DFT results

formula & space group & method & result \\
\hline
C14H21BrO3 & P21 & r2SCAN+rVV10 & ΔE(VB1–VB2) 0.01 eV \\
Y$_2$MnIr$_3$Si$_4$ & P$\bar{4}$m2 & r²SCAN & E$_f$ -1.01 eV atom⁻¹ \\